Computed values

1. Sc3NiZn2(110) [P4/mmm], film 6.8 angstroms in thickness: DFT (LDA) (remark: doubtful: it includes the strain energy of another functional's geometry) surface energy 1.79 J/m2
2. AuCu3Al2(001) [I4_1/amd], film 5.7 angstroms in thickness: PET-OMat-S (machine-learned potential) surface energy 1.49 J/m2
3. La2NiAu2 [C2/m], (010) surface, 4.0 Å film: DFT-r2SCAN surface energy 1.05 J/m2
4. AuInTe2(001) [I-42m], film 6.9 angstroms in thickness: DFT-r2SCAN surface energy 0.09 J/m2
5. SnGe2Se2Te(100) [Cmc2_1], film 8.7 angstroms in thickness: DFT-PBEsol surface energy 0.20 J/m2
6. Nb5Ru6Pt(001) [Immm], film 19.0 angstroms in thickness: PET-OMAD-S (machine-learned potential) surface energy 2.61 J/m2
7. In2Ga3AsSb4(100) [Imm2], film 6.6 angstroms in thickness: HSE03 (remark: doubtful: it includes the strain energy of another functional's geometry) surface energy 0.49 J/m2
8. CsRbAuCl(11-20) [R3m], film 14.4 angstroms in thickness: vdW-DF-cx (remark: doubtful: it includes the strain energy of another functional's geometry) surface energy 0.32 J/m2
9. CaTl3(111) [Pm-3m], film 22.0 angstroms in thickness: HISS (remark: doubtful: it includes the strain energy of another functional's geometry) surface energy 0.40 J/m2
10. CrRu3(001) [Pmmn], film 4.6 angstroms in thickness: MACE-MPA-0 (machine-learned potential) surface energy 2.36 J/m2
11. ZnAlSbTe(11-20) [R3m], film 4.3 angstroms in thickness: DFT (LDA) (remark: doubtful: it includes the strain energy of another functional's geometry) surface energy 0.53 J/m2
12. Sr2ZnNBi(010) [P2_1/m], film 4.2 angstroms in thickness: DFT-HSE06 surface energy 0.56 J/m2
13. Hf5Fe4Ga(110) [P4/mmm], film 8.8 angstroms in thickness: DFT-PBEsol surface energy 2.16 J/m2
14. Ti2Ni3Si4(11-20) [P-3m1], film 7.6 angstroms in thickness: DFT-HSE06 (remark: doubtful: it includes the strain energy of another functional's geometry) surface energy 1.85 J/m2
15. TiCuSn4(101) [P4/mcc], film 8.4 angstroms in thickness: DFT-r2SCAN surface energy 0.59 J/m2
16. In3Al2P5 [C2/m], (100) surface, 16.2 Å film: DFT-HSE06 (remark: doubtful: it includes the strain energy of another functional's geometry) surface energy 0.74 J/m2
17. MgBeZn2Te4(11-20) [P3m1], film 10.6 angstroms in thickness: DFT-PBEsol surface energy 0.27 J/m2
18. CdHgS2(11-20) [P3m1], film 8.3 angstroms in thickness: PET-OMat-S (machine-learned potential) surface energy 0.22 J/m2
19. LaPd2Ga(10-10) [P6_3/mmc], film 11.4 angstroms in thickness: DFT (LDA) (remark: doubtful: it includes the strain energy of another functional's geometry) surface energy 1.65 J/m2
20. Ga5Ge(010) [Cmmm], film 11.9 angstroms in thickness: HISS (remark: doubtful: it includes the strain energy of another functional's geometry) surface energy 0.57 J/m2
21. InAsF6(11-20) [R-3], film 7.6 angstroms in thickness: DFT-PBEsol surface energy 0.05 J/m2
22. RbSr2TaO5(010) [Immm], film 12.5 angstroms in thickness: SevenNet-0 (machine-learned potential) surface energy 0.89 J/m2
23. K2PdS2(100) [Pbam], film 13.6 angstroms in thickness: PET-OMAD-S (machine-learned potential) surface energy 0.52 J/m2
24. TiCo5(100) [Cmmm], film 3.5 angstroms in thickness: DFT-r2SCAN (remark: doubtful) surface energy 2.40 J/m2